First-principles data

| crystal | symmetry | case | theory | remark | result |
|---|---|---|---|---|---|
| SiH$_2$ on IrSi(011) (axes b < a < c), Si termination, precovered with 15.3 Si per nm² | - | surface cell area 1.57 nm² | optB88-vdW//rev-vdW-DF2 | the same calculation in rev-vdW-DF2 missed its lab check on clean surfaces; the surface itself rearranges; the layer is metastable | energy of formation from SiH$_4$(g) and H$_2$(g) -0.80 eV |
| GaSb (gallium antimonide) | F$\bar{4}$3m, No. 216 | Ga-site Cd in the core of the 30° Ga-core Shockley partial, Burgers vector 1/6⟨112⟩, line along ⟨110⟩, glide plane (111), core structure: glide set, with its core atoms paired along the line, one defect per 17.3 Å of line | r2SCAN | - | nearest-neighbor distance of Cd at the dislocation core, charge state -1 2.79 Å; net atomic charge of Cd at the dislocation core from Löwdin population analysis, charge state -1 1.18 e; separation between the most favourable binding site and the centre of the dislocation core in charge state -1 3.7 Å; Voronoi excess volume, before segregation, of its most favourable core site at charge -1 5.0 % |